Computed values

formula  space group  functional  formation energy [eV per atom]  experimental value
Dy2O6S  C2/c  r2SCAN+rVV10  -3.0  -
AgCNO  Cmcm  rev-vdW-DF2  0.4  -
La2MgTiO6  P21/c  r2SCAN+U  -3.6  -
spinel Ga2O4Zn  -  r2SCAN0  -2.1  -
BI3  P63/m  rev-vdW-DF2  0.0  formation enthalpy = -11.3 kcal/mol (hydrolysis solution calorimetry)
Hf2V2C3  C2/m  r2SCAN  -0.8  -
SSeTl  C2  r2SCAN+rVV10  -0.2  -
CsCl-type InRh  Pm-3m  r2SCAN  -0.5  -
Se7Sn5  C2/m  r2SCAN  -0.4  -
AsPt  P63/mmc  r2SCAN  -0.3  -
Pt3Sc2Ti  Immm  revTPSS  -1.1  -
N2O3Zr3  Cmcm  r2SCAN+rVV10  -2.9  -
RbZnAuS2  Cccm  r2SCAN  -0.9  -
inverse perovskite InNTi3  -  PBEsol  -1.0  -
Br4ITa  P-1  r2SCAN  -1.0  -
Mg3MnS4  P-43m  r2SCAN  -1.5  -